DFT results

According to WC, CoGe2 (space group Cmce) (+0.75% biaxial strain in the (001) plane) has a density of states within about 0.4 eV of the Fermi level of 0.464 states/eV per atom.
According to DFT-r2SCAN, B<sub>2</sub>CaO<sub>6</sub>Si (space group R-3) ((11-20) in-plane biaxial strain of -1%) has a calculated smallest direct gap of 6.838 eV.
At the PET-OMat-S (machine-learned potential) level, Cu2Ga2SeTe3 (space group C2) shows a shear modulus (Hill average) of 23.60 GPa, a Young's modulus (Hill average) of 61.16 GPa, a Poisson's ratio (Hill average) of 0.296, a longitudinal speed of sound in a polycrystal of 3.795 km/s, a transverse speed of sound in a polycrystal of 2.043 km/s and an elastic Debye temperature of 227.1 K.
At the HISS level, Hf2CSb (space group P63/mmc) shows a density of states within about 0.2 eV of the Fermi level of 0.361 states/eV per atom.
According to DFT-PBEsol, δ-AuSn (space group P6<sub>3</sub>/mmc) ((0001) in-plane biaxial strain of -1.2%) has a density of states within about 0.2 eV of the Fermi level of 0.329 states/eV per atom, a mean Fermi velocity of 11.52 10⁵ m/s, an energy relative to the unstrained cell of 3.378 meV/atom and a mean in-plane stress, positive in tension of -1.989 GPa.
According to DFT-PBEsol, CoGe<sub>4</sub>La<sub>2</sub>Mn<sub>3</sub> (space group C222) has a net magnetic moment of 0.53 μB/atom.
At the DFT-PBEsol level, CrNi<sub>4</sub>Pd (space group F-43m) (remark: not the ground state) shows a net magnetic moment of 0.26 μB/atom.
At the vdW-DF-C09 level, MgPbYZn<sub>2</sub> (space group I-4m2) shows a calculated band gap of 0.00 eV.
At the HISS level, Cd<sub>2</sub>Hg<sub>2</sub>S<sub>3</sub>Te (space group R3m) shows a volume of 27.4 Å³/atom.
At the DFT-PBEsol level, TeO<sub>2</sub> (tellurium dioxide) (space group Fdd2) ((001)-plane biaxial strain: +3%, cell clamped out of plane) shows an energy relative to the unstrained cell of 10.75 meV/atom and a mean in-plane stress, positive in tension of 3.423 GPa.
According to GW (G₀W₀@HSE06), CdCu<sub>2</sub>SSeSiTe<sub>2</sub> (space group Cm) (shear strain of +2.4% between the [100] and [010] directions) has a calculated smallest direct gap of 1.282 eV.
At the BEEF-vdW level, Al<sub>2</sub>CoFe (space group Fm-3m) (at 10 GPa) shows a volume of 11.1 Å³/atom.